DFT results

With DFT (PBEsol), we obtain for ZnAl [Pm-3m] a volume of 16 Å³ per atom.